Simulation summary

At the HSE06 on r2SCAN geometries level, an O atom (bonded to 2 Ga and 1 Zn; 2.79 Å from the defect) at an O vacancy holding one H (charge +1; as H on metal; the missing O was bonded to 2 Ga and 2 Zn; nearest metals Ga at 1.7 Å, Ga at 2.2 Å, Zn at 2.5 Å, Zn at 2.5 Å and Zn at 2.9 Å) in a-GaZnO (Ga:Zn = 2:1) (remark: such values missed their lab check; a learned potential made the glass) shows an oxygen-17 quadrupolar coupling C_Q of 5.25 MHz.
According to LAK on r2SCAN geometries, an O atom (bonded to 4 In; 2.76 Å from the defect) at interstitial H (charge -1; as H on metal; nearest metals Zn at 1.7 Å, In at 2.0 Å, Zn at 2.5 Å, In at 3.1 Å and In at 3.3 Å) in a-InZnO (In:Zn = 2:1) (remark: such values missed their lab check; a learned potential made the glass; usually not the lowest form at this charge; includes a lasting rearrangement of the glass) has an oxygen-17 quadrupolar coupling C_Q of 1.96 MHz.
At the HSE06 on r2SCAN geometries level, an O atom (bonded to 2 In and 1 Zn at 1.93 to 2.16 Å) in a-InZnO (In:Zn = 5:1) (non-defective cell, melt-quench realization 5) (remark: such values missed their lab check; a learned potential made the glass) shows an oxygen-17 quadrupolar coupling C_Q of -4.20 MHz.
According to LAK on r2SCAN geometries, an O atom (bonded to 2 Ga and 1 Zn; 3.79 Å from the defect) at an O vacancy (charge +2; the missing O was bonded to 1 In, 1 Ga and 1 Zn; nearest metals Zn at 2.5 Å, In at 2.8 Å, Ga at 2.9 Å, Ga at 3.2 Å and Zn at 3.3 Å) in a-InGaZnO (In:Ga:Zn = 1:2:1) (remark: such values missed their lab check; a learned potential made the glass) has an oxygen-17 quadrupolar coupling C_Q of 5.04 MHz.
According to HSE06 on r2SCAN geometries, an O atom (bonded to 3 In and 1 Zn; 2.82 Å from the defect) at interstitial H (charge -1; as a hydroxyl; nearest metals Ga at 2.5 Å, In at 2.7 Å, In at 2.9 Å, In at 2.9 Å and In at 3.0 Å) in a-InGaZnO (In:Ga:Zn = 3:2:1) (remark: such values missed their lab check; a learned potential made the glass; it may ionize in a larger cell; metals trap two of the electrons, and in HSE06 such forms are almost never as stable as charge +1; includes a lasting rearrangement of the glass) has an oxygen-17 quadrupolar coupling C_Q of -2.83 MHz.
According to r²SCAN, an O atom (bonded to 3 In and 1 Ga at 1.90 to 2.34 Å) in a-InGaO (In:Ga = 3:1) (non-defective cell, melt-quench realization 6) (remark: such values missed their lab check; a learned potential made the glass) has an oxygen-17 quadrupolar coupling C_Q of 1.93 MHz and an asymmetry η_Q of the quadrupole coupling tensor of 0.64.
At the r²SCAN level, an O atom (bonded to 2 Ga and 1 Zn; 3.19 Å from the defect) at an O vacancy (charge 0; the missing O was bonded to 1 In and 2 Ga; nearest metals Ga at 1.8 Å, In at 1.8 Å, Ga at 2.8 Å, Ga at 3.3 Å and Zn at 3.3 Å) in a-InGaZnO (In:Ga:Zn = 1:3:2) (remark: such values missed their lab check; a learned potential made the glass; the sign means little, as η is near 1) shows an oxygen-17 quadrupolar coupling C_Q of -3.72 MHz and an asymmetry η_Q of the quadrupole coupling tensor of 0.99.
At the r²SCAN level, an O atom (bonded to 4 Zn at 1.93 to 2.08 Å) in a-GaZnO (Ga:Zn = 1:5) (non-defective cell, melt-quench realization 3) (remark: such values missed their lab check; a learned potential made the glass) shows an oxygen-17 quadrupolar coupling C_Q of 2.20 MHz and an asymmetry η_Q of the quadrupole coupling tensor of 0.66.
According to LAK on r2SCAN geometries, an O atom (bonded to 1 In and 2 Ga; 3.89 Å from the defect) at an O vacancy holding one H (charge -1; as H on metal; the missing O was bonded to 1 In and 2 Ga; nearest metals In at 1.8 Å, Ga at 2.0 Å, Ga at 2.2 Å, Ga at 3.3 Å and Ga at 3.5 Å) in a-InGaO (In:Ga = 1:5) (remark: such values missed their lab check; a learned potential made the glass; metals trap two of the electrons, and in HSE06 such forms are almost never as stable as charge +1) has an oxygen-17 quadrupolar coupling C_Q of 5.72 MHz.
According to r²SCAN, an O atom (bonded to 2 In and 2 Zn; 3.26 Å from the defect) at interstitial H (charge -1; as a hydroxyl; nearest metals Zn at 2.5 Å, Zn at 2.7 Å, In at 2.8 Å, Zn at 2.8 Å and In at 3.1 Å) in a-InZnO (In:Zn = 1:2) (remark: such values missed their lab check; a learned potential made the glass; it may ionize in a larger cell; metals trap two of the electrons, and in HSE06 such forms are almost never as stable as charge +1; includes a lasting rearrangement of the glass) has an oxygen-17 quadrupolar coupling C_Q of -1.98 MHz and an asymmetry η_Q of the quadrupole coupling tensor of 0.43.
According to r²SCAN, an O atom (bonded to 4 In at 2.07 to 2.42 Å) in a-InGaO (In:Ga = 2:1) (non-defective cell, melt-quench realization 5) (remark: such values missed their lab check; a learned potential made the glass) has an oxygen-17 quadrupolar coupling C_Q of -3.46 MHz and an asymmetry η_Q of the quadrupole coupling tensor of 0.62.
According to LAK on r2SCAN geometries, an O atom (bonded to 2 Ga and 1 Zn; 2.71 Å from the defect) at an O vacancy (charge 0; the missing O was bonded to 2 Ga and 1 Zn; nearest metals Ga at 0.9 Å, Ga at 2.0 Å, Zn at 2.2 Å, Zn at 2.9 Å and Ga at 3.2 Å) in a-InGaZnO (In:Ga:Zn = 2:3:1) (remark: such values missed their lab check; a learned potential made the glass; includes a lasting rearrangement of the glass) has an oxygen-17 quadrupolar coupling C_Q of 4.39 MHz.
At the LAK on r2SCAN geometries level, an O atom (bonded to 1 In and 2 Zn; 3.92 Å from the defect) at interstitial H (charge +1; as a hydroxyl; nearest metals Zn at 2.5 Å, In at 2.5 Å, In at 2.8 Å, In at 2.9 Å and Ga at 2.9 Å) in a-InGaZnO (In:Ga:Zn = 3:1:2) (remark: such values missed their lab check; a learned potential made the glass) shows an oxygen-17 quadrupolar coupling C_Q of 4.30 MHz.
According to r²SCAN, an O atom (bonded to 2 In and 2 Zn; 3.81 Å from the defect) at interstitial H (charge -1; as a hydroxyl; nearest metals Zn at 2.4 Å, Ga at 2.4 Å, In at 2.6 Å, In at 2.8 Å and Zn at 3.0 Å) in a-InGaZnO (In:Ga:Zn = 2:1:3) (remark: such values missed their lab check; a learned potential made the glass; metals trap two of the electrons, and in HSE06 such forms are almost never as stable as charge +1) has an oxygen-17 quadrupolar coupling C_Q of -2.00 MHz and an asymmetry η_Q of the quadrupole coupling tensor of 0.63.
According to LAK on r2SCAN geometries, an O atom (bonded to 2 In and 2 Zn; 3.96 Å from the defect) at interstitial H (charge -1; as H on metal; nearest metals Zn at 1.8 Å, Zn at 1.8 Å, Zn at 2.5 Å, Zn at 2.7 Å and In at 3.0 Å) in a-InGaZnO (In:Ga:Zn = 1:1:2) (remark: such values missed their lab check; a learned potential made the glass; usually not the lowest form at this charge) has an oxygen-17 quadrupolar coupling C_Q of -2.01 MHz.
According to r²SCAN, an O atom (bonded to 3 Ga; 2.69 Å from the defect) at an O vacancy (charge 0; the missing O was bonded to 2 Ga and 1 Zn; nearest metals Ga at 1.2 Å, Ga at 1.6 Å, Zn at 2.5 Å, Ga at 3.1 Å and Ga at 3.3 Å) in amorphous Ga-Zn oxide (Ga:Zn = 5:1) (remark: such values missed their lab check; a learned potential made the glass) has an oxygen-17 quadrupolar coupling C_Q of 5.99 MHz and an asymmetry η_Q of the quadrupole coupling tensor of 0.39.
According to r²SCAN, an O atom (neighbours In at 2.05 Å (which has 5 O), In at 2.08 Å (5 O), In at 2.13 Å (6 O); 2.53 Å from the defect) at an O vacancy with one H 2.7 Å away (charge -1; as H on metal; the missing O was bonded to 1 Ga and 2 Zn; the metals nearest to the vacant site are Ga at 1.4 Å, Zn at 1.8 Å, Ga at 2.9 Å, Zn at 3.4 Å and Ga at 3.7 Å) in low-density amorphous InGaZnO4 (5.53 g/cm³) (remark: such values missed their lab check; a learned potential made the glass; metals trap two of the electrons, and in HSE06 such forms are almost never as stable as charge +1) has an oxygen-17 quadrupolar coupling C_Q of 5.53 MHz and an asymmetry η_Q of the quadrupole coupling tensor of 0.33.
At the HSE06 on r2SCAN geometries level, an O atom (bonded to 3 In and 1 Zn at 2.09 to 2.21 Å) in amorphous In-Zn oxide (In:Zn = 1:3) (defect-free, quenched sample 7) (remark: such values missed their lab check; a learned potential made the glass) shows an oxygen-17 quadrupolar coupling C_Q of 2.98 MHz.
At the r²SCAN level, an O atom (bonded to 3 Ga at 1.82 to 1.99 Å) in amorphous In-Ga-Zn oxide (In:Ga:Zn = 1:4:1) (defect-free, quenched sample 7) (remark: such values missed their lab check; a learned potential made the glass) shows an oxygen-17 quadrupolar coupling C_Q of 3.93 MHz and an asymmetry η_Q of the quadrupole coupling tensor of 0.42.
According to r²SCAN, an O atom (bonded to 1 In, 1 Ga and 2 Zn; 3.59 Å from the defect) at interstitial H (charge -1; as a hydroxyl; nearest metals Zn at 2.4 Å, In at 2.7 Å, In at 3.1 Å, Ga at 3.1 Å and Ga at 3.2 Å) in a-InGaZnO (In:Ga:Zn = 4:1:1) (remark: such values missed their lab check; a learned potential made the glass; it may ionize in a larger cell; metals trap two of the electrons, and in HSE06 such forms are almost never as stable as charge +1; includes a lasting rearrangement of the glass; the sign means little, as η is near 1) has an oxygen-17 quadrupolar coupling C_Q of -2.68 MHz and an asymmetry η_Q of the quadrupole coupling tensor of 0.92.
At the r²SCAN level, an O atom (bonded to 2 In and 2 Zn at 1.97 to 2.31 Å) in a-InZnO (In:Zn = 1:1) (non-defective cell, melt-quench realization 5) (remark: such values missed their lab check; a learned potential made the glass; the sign means little, as η is near 1) shows an oxygen-17 quadrupolar coupling C_Q of 2.53 MHz and an asymmetry η_Q of the quadrupole coupling tensor of 0.93.
At the r²SCAN level, an O atom (bonded to 1 In and 2 Ga at 1.83 to 2.18 Å) in a-InGaZnO (In:Ga:Zn = 2:1:2) (non-defective cell, melt-quench realization 5) (remark: such values missed their lab check; a learned potential made the glass) shows an oxygen-17 quadrupolar coupling C_Q of 5.03 MHz and an asymmetry η_Q of the quadrupole coupling tensor of 0.56.
According to r²SCAN, an O atom (bonded to 3 Ga; 2.98 Å from the defect) at an O vacancy (charge 0; the missing O was bonded to 3 Ga; nearest metals Ga at 1.4 Å, Ga at 1.7 Å, Ga at 2.3 Å, Ga at 3.0 Å and Ga at 3.6 Å) in Ga2O3 in the amorphous phase (remark: such values missed their lab check; a learned potential made the glass) has an oxygen-17 quadrupolar coupling C_Q of 4.39 MHz and an asymmetry η_Q of the quadrupole coupling tensor of 0.10.
According to r²SCAN, an O atom (bonded to 3 Ga at 1.84 to 2.03 Å) in amorphous Ga-Zn oxide (Ga:Zn = 1:2) (defect-free, quenched sample 4) (remark: such values missed their lab check; a learned potential made the glass) has an oxygen-17 quadrupolar coupling C_Q of 4.86 MHz and an asymmetry η_Q of the quadrupole coupling tensor of 0.04.
At the r²SCAN level, an O atom (bonded to 2 In and 1 Ga; to 2 In and 2 Ga without the defect; 3.68 Å from the defect) at interstitial H (charge -1; as a hydroxyl; nearest metals Ga at 2.5 Å, Ga at 2.6 Å, In at 2.8 Å, In at 3.0 Å and In at 3.1 Å) in amorphous In-Ga oxide (In:Ga = 1:2) (remark: such values missed their lab check; a learned potential made the glass; metals trap two of the electrons, and in HSE06 such forms are almost never as stable as charge +1; includes a lasting rearrangement of the glass) shows an oxygen-17 quadrupolar coupling C_Q of 4.94 MHz and an asymmetry η_Q of the quadrupole coupling tensor of 0.32.
At the LAK on r2SCAN geometries level, an O atom (bonded to 2 In and 2 Ga; 3.57 Å from the defect) at an O vacancy (charge +2; the missing O was bonded to 3 In and 1 Ga; nearest metals In at 2.4 Å, In at 2.5 Å, Ga at 2.7 Å, In at 2.7 Å and Ga at 3.2 Å) in a-InGaO (In:Ga = 1:1) (remark: such values missed their lab check; a learned potential made the glass; the structure isn't a minimum in HSE06) shows an oxygen-17 quadrupolar coupling C_Q of 2.32 MHz.
According to LAK on r2SCAN geometries, an O atom (bonded to 3 In and 2 Zn; to 3 In and 1 Zn without the defect; 2.79 Å from the defect) at an O vacancy holding two H (charge 0; as two H on metals; the missing O was bonded to 3 In and 1 Zn; nearest metals In at 2.1 Å, In at 2.1 Å, Zn at 2.3 Å, In at 2.5 Å and Zn at 2.9 Å) in a-InGaZnO (In:Ga:Zn = 3:1:1) (remark: such values missed their lab check; a learned potential made the glass) has an oxygen-17 quadrupolar coupling C_Q of -1.26 MHz.